Simulation summary

At the r2SCAN meta-GGA level, Mg(Si)-Mg(Si) in β-Si3N4 in P6_3/m (charge -2, C1 symmetry, local vibrational mode: the 2nd highest of 2 found about its light atoms, mostly of atoms other than the defect's Mg) (remark: the defect has a further local mode, which wasn't calculated; further local modes may be missing) shows a mode frequency (harmonic) of 1194 1/cm and a mode wavenumber in the harmonic approximation (one N 1.92 Å from the defect's Mg labelled as ¹⁵N rather than ¹⁴N) of 1169 1/cm.

At the rev-vdW-DF2 level, the band of the rock of SbH2 bonded to Ge (one mode per cell) at the reacting site after the step SbH3(g) → SbH2* + H* (at the two atoms of one dimer (bare Ge and bare Ge)) on otherwise H-covered Si(001)-2×1 (2.4 nm² cell) (remark: the product may have lower forms) shows a harmonic normal-mode frequency of 491 1/cm.

At the DFT (PBEsol) level, the band of the bend of OH bonded to Si (mixed with the Si-O stretch of OH bonded to Si; the lower in wavenumber of 2 such; 3 modes per cell) at the reacting site before the step O-H* + Si(nPr)Cl3 → O-SiCl3* + C3H8 on hydroxylated (101) face of α-cristobalite SiO2 with 4.9 OH nm⁻² present as single silanols (A_cell = 1.6 nm²) (remark: such values missed their lab check in r2SCAN+rVV10) shows an ω_harm (intensity-weighted mean) of 911 1/cm.

According to RPBE at r2SCAN's lattice, Al(Si)-C(i) in 4H-SiC (4H polytype, charge +1, Cs symmetry, local vibrational mode: the only one, mainly a stretch of C-C) has a mode frequency (harmonic) of 1785 1/cm.

At the HSE06 at r2SCAN's lattice level, C(O)-In(Hf) in monoclinic HfO2 (charge +3, at a 3-fold site of O, C1 symmetry, local vibrational mode: the 3rd highest of 3) (remark: its lab check passed, but had no case like this; the structure may be metastable in r2SCAN) shows a mode frequency (harmonic) of 930 1/cm.